Computed values

With DFT-HSE06, we obtain for BaSn2Te3 (space group P-3m1) a calculated least direct gap of 1.12 eV, a calculated band gap with spin-orbit coupling of 0.93 eV and a calculated least direct gap with spin-orbit coupling of 0.93 eV. With DFT-r2SCAN, we obtain for K3CaIr2O9 (space group P63/mmc) a states at the Fermi level per eV per atom of its element (Ca 3d) of 0.087, a states at the Fermi level per eV per atom of its element (Ir 5d) of 0.99 and a states at the Fermi level per eV per atom of its element (O 2p) of 0.35. With r2SCAN+rVV10, we obtain for PtIrSe4 (space group P2/m) a mean interband ε2 from 800 to 2500 nm of 21. With DFT-r2SCAN, we obtain for Zr2Cu4Zn5 (space group Fmmm) an energy of formation of -0.17 eV/atom. Calculations on La4RuSi (space group C2/c) with DFT-r2SCAN yield a mean Bader charge (La) of 0.88 e, a mean Bader charge (Ru) of -1.61 e and a mean Bader charge (Si) of -1.92 e. With DFT-r2SCAN, we obtain for La2RhAu (space group R-3m) an electrons per atom (filled shells, Au 5d) of 9.6 and a band centre from the Fermi level (filled shells, Au 5d) of -4.98 eV. Calculations on VWMo (space group Cm) with DFT-r2SCAN yield a states at Fermi level with spin-orbit coupling of 0.50 per eV per atom. Calculations on Mn11Ta4O21 (space group P-3c1) with r2SCAN+U yield a bulk over shear modulus of 3.01, a longitudinal sound speed of 5.85 km/s, a transverse sound speed of 2.81 km/s, a mean sound speed of 3.16 km/s, a Debye temperature of 413 K and a minimum lattice thermal conductivity of 1.2 W/(m K). Calculations on Cs2PdI2Br2 (space group Pmm2) with r2SCAN+rVV10 yield an electrons per atom (filled shells, Br 4p) of 5.5 and a band centre from the valence band top (filled shells, Br 4p) of -1.90 eV. With DFT-r2SCAN, we obtain for RbVO2(SeO4)·3H2O (space group P21) a mean Bader charge (Rb) of 0.91 e, a mean Bader charge (V) of 2.30 e, a mean Bader charge (H) of 0.63 e, a mean Bader charge (Se) of 2.98 e and a mean Bader charge (O) of -1.11 e. With DFT-r2SCAN, we obtain for Ti3Pd4As4 (space group Pm) a volume of 16.7 Å³/atom. Calculations on La4IrGa3 (space group Pmm2) with DFT-r2SCAN yield a colour CIELAB (L*) of 78, a colour CIELAB (a*) of 1, a colour CIELAB (b*) of 2 and a colour CIELAB (C*) of 2. With DFT-r2SCAN, we obtain for G-phase Zr6Co16Si7 a net moment of 0.00 μB/atom. Calculations on C6H4Cu2N4S2 (space group P21/c) with r2SCAN+rVV10 yield an energy of formation of 0.08 eV/atom. With DFT-r2SCAN, we obtain for Y2Sc2CBi2 (space group I4/mmm) a magnetisation of 0.11 T and a spin polarisation at Fermi level of 20 %. With r2SCAN+U, we obtain for YBiCr2O8 (space group F222) a calculated least direct gap of 0.31 eV and a calculated band gap with spin-orbit coupling of 0.14 eV. With DFT-r2SCAN, we obtain for V5CrAl2 (space group I4/mmm) a quadrupole coupling size (Al) of 4.02 MHz and a highest NQR line (Al) of 1.21 MHz. Calculations on Ca4CuAl3 (space group Pmm2) with DFT-r2SCAN yield an elastic constant (C11) of 34.6 GPa, an elastic constant (C12) of 30.8 GPa, an elastic constant (C13) of 24.2 GPa, an elastic constant (C22) of 79.5 GPa, an elastic constant (C23) of 22.8 GPa and an elastic constant (C33) of 61.4 GPa. Calculations on Tl2Ra3O5Cl2 (space group I4/mmm) with DFT-r2SCAN yield a states at Fermi level with spin-orbit coupling of 0.07 per eV per atom. With DFT-r2SCAN, we obtain for TaFeCoPt (space group Pmmm) a states at the Fermi level of 0.29 per eV per atom. Calculations on RbK2AlAs2 (space group Ibam) with DFT-HSE06 yield a calculated least direct gap of 1.11 eV and a calculated band gap with spin-orbit coupling of 1.11 eV. With r2SCAN+rVV10, we obtain for rhombohedral trimethylindium (C3H9In) a calculated least direct gap of 4.29 eV. Calculations on KCaHoBr6 (space group P-31c) with r2SCAN+rVV10 yield a hole mass (in the ab plane) of 15 m_e and a hole mass (along c) of 1.3 m_e. With r2SCAN+rVV10, we obtain for La5P4Te (space group Immm) a mean Bader charge (La) of 1.67 e, a mean Bader charge (P) of -1.77 e and a mean Bader charge (Te) of -1.29 e.